{"formula": "Sn2Si2CGe3", "sg": "Pmm2", "xc": "DFT-r2SCAN", "frequency of the lowest Γ-point optical mode (negative values denote imaginary frequencies) [1/cm]": 54.70}
{"formula": "CaTiF6", "sg": "Fm-3m", "xc": "DFT-HSE06", "remark": "without LO-TO splitting", "highest-frequency Γ mode without LO–TO splitting [1/cm]": 658}
{"formula": "Y2AsN", "sg": "P4/mmm", "case": "under an applied pressure of 2.5 GPa", "xc": "DFT-r2SCAN", "volume change [%]": -2.290}
{"formula": "MgCd2STe2", "sg": "Cm", "xc": "B3LYP", "theoretical energy band gap [eV]": 2.20}
{"formula": "CaIn2TiO6", "sg": "R3", "case": "under an applied pressure of 3 GPa", "xc": "DFT-r2SCAN", "volume change [%]": -1.772}
{"formula": "Ba2InO3F", "sg": "P4/nmm", "case": "-2% biaxial strain in the (001) plane", "xc": "DFT-r2SCAN", "mean atomic volume [Å³ per atom]": 17.0}
{"formula": "C40 VSi2", "sg": "P6_222", "case": "(11-20) in-plane biaxial strain of -1%", "xc": "SCAN", "theoretical energy band gap [eV]": 0.00, "observed": "unstrained VSi2 (P6222): band gap = 0 eV (a metal, no gap)"}
{"formula": "spinel Ni2GeO4", "xc": "MS-B86bl", "total magnetic moment per atom [μ_B/atom]": 0.57}
{"formula": "BaMgAg2Al2", "sg": "P-3m1", "xc": "HISS+SOC", "theoretical energy band gap [eV]": 0.00}
{"formula": "Ag2CdGeS4", "sg": "I-4", "case": "+2.25% biaxial (001) strain at constant perpendicular cell length", "xc": "DFT-HSE06", "frequency of the lowest Γ-point optical mode (negative values denote imaginary frequencies) [1/cm]": 36.45}
{"formula": "SrTaIr", "sg": "P4/nmm", "xc": "DFT-PBEsol", "formation energy from the elements [eV per atom]": -0.31}
{"formula": "MoRhCu", "sg": "Imm2", "xc": "DFT-PBEsol", "remark": "doubtful", "electron-phonon resistivity at 300 K [uOhm cm]": 23.8}
{"formula": "Al4N3P", "sg": "Pm", "xc": "DFT-PBEsol", "reciprocal of the direction-averaged inverse hole effective mass [m_e]": 0.381, "isotropic shear modulus μ (Hill approximation) [GPa]": 81.82, "VRH Young's modulus [GPa]": 208.4, "VRH Poisson's ratio": 0.273, "estimated Vickers hardness (empirical correlation) [GPa]": 12.36}
{"formula": "infinite-layer SrCuO2", "sg": "P4/mmm", "xc": "HSEsol+SOC", "theoretical energy band gap [eV]": 0.00, "observed": "SrCuO2 (phase not stated): optical gap = 1.8 eV (charge-transfer gap)"}
{"formula": "Ga2GeTe", "sg": "I-42d", "case": "(001) in-plane biaxial strain of +3%", "xc": "DFT (LDA)", "remark": "without LO-TO splitting", "highest-frequency Γ mode without LO–TO splitting [1/cm]": 279}
{"formula": "CsKRb2Mg4P4", "sg": "I4mm", "case": "(100) in-plane biaxial strain of +2%", "xc": "r²SCAN+D3(BJ)-ATM", "static relative permittivity": 10.5}
{"formula": "Ti3AlC", "sg": "Pm-3m", "case": "+2.4% biaxial strain in the (001) plane", "xc": "DFT-r2SCAN", "remark": "without LO-TO splitting", "highest-frequency Γ mode without LO–TO splitting [1/cm]": 714}
{"formula": "Cd3InGa2P3Se3", "sg": "Cm", "xc": "DFT-HSE06", "formation energy from the elements [eV per atom]": -0.55}
{"formula": "TlGaSSe", "sg": "P6_3mc", "xc": "DFT (LDA)", "remark": "without LO-TO splitting", "highest-frequency Γ mode without LO–TO splitting [1/cm]": 302}
{"formula": "Ba2AgCuTe2F2", "sg": "P-4m2", "case": "under an applied pressure of 2 GPa", "xc": "DFT-PBEsol", "remark": "without LO-TO splitting", "highest-frequency Γ mode without LO–TO splitting [1/cm]": 251}
{"formula": "K2CdSiS4", "sg": "I-42m", "xc": "BEEF-vdW", "elastic stiffness c13 [GPa]": 8.31, "elastic stiffness c33 [GPa]": 88.03, "elastic stiffness c44 [GPa]": 7.78, "VRH Poisson's ratio": 0.281, "speed of sound (longitudinal, polycrystalline) [km/s]": 3.831, "polycrystalline shear wave velocity [km/s]": 2.114}
{"formula": "In5As3Sb2", "sg": "R3m", "xc": "DFT-r2SCAN", "frequency of the lowest Γ-point optical mode (negative values denote imaginary frequencies) [1/cm]": 27.24}
{"formula": "post-perovskite MgSiO3", "xc": "DFT-r2SCAN", "theoretical energy band gap [eV]": 6.02, "observed": "MgSiO3 (enstatite, Pbca): band gap = 8.8 eV (300 K, normal-incidence specular reflectance)"}
{"formula": "CaAsN", "sg": "P2_1/m", "xc": "PET-OMAD-S (machine-learned potential)", "remark": "without LO-TO splitting", "highest-frequency Γ mode without LO–TO splitting [1/cm]": 746}
{"formula": "Al2PtPd", "sg": "P4/mmm", "case": "same cell size and shape as Mg2PtPd", "xc": "MS1", "average DOS within approximately ±0.2 eV of the Fermi level [states/eV per atom]": 0.415, "average vF [10⁵ m/s]": 6.675}
{"formula": "cubic Ca2Sn", "sg": "Fm-3m", "xc": "PET-OMAD-S (machine-learned potential)", "formation energy from the elements [eV per atom]": -0.64}
{"formula": "β-PdCu", "xc": "DFT-PBEsol", "average DOS within approximately ±0.2 eV of the Fermi level [states/eV per atom]": 1.032, "average vF [10⁵ m/s]": 2.927}
{"formula": "YSc3C2Te2", "sg": "P3m1", "xc": "DFT-PBEsol", "mass per unit volume [g/cm^3]": 5.619, "average nearest-neighbor distance ⟨dNN⟩ [Å]": 2.525, "lattice parameter a [Å]": 3.590, "c-axis lattice parameter [Å]": 13.32, "average nearest-neighbor distance at the 6-coordinate Te site [Å]": 2.969}
{"formula": "Ga5P2As2Sb", "sg": "R3m", "xc": "DFT-HSE06", "mean atomic volume [Å³ per atom]": 23.0}
{"formula": "KRb3SeSO6", "sg": "P3m1", "xc": "HSE06+BSE", "binding energy of the lowest Q = 0 exciton [eV]": 1.898, "lowest bright exciton energy [eV]": 4.074, "real part of the complex refractive index at 589 nm with excitonic effects": 1.730}
{"formula": "GaAl5P6", "sg": "C222", "xc": "GFN1-xTB (tight binding)", "mean atomic volume [Å³ per atom]": 21.6}
{"formula": "FeCu4S4", "sg": "I-42m", "case": "+2% uniaxial strain parallel to [001]", "xc": "MACE-MPA-0 (machine-learned potential)", "frequency of the lowest Γ-point optical mode (negative values denote imaginary frequencies) [1/cm]": 84.88}